First-principles data

[PBEsol] Cd2Mg3S3Se2 in Imm2, orthorhombic, -0.8% biaxial strain in the (010) plane: average electron effective mass = 0.18 m_e
[PBEsol] Cd3ZnTe4 in P-43m, cubic: average electron effective mass = 0.06 m_e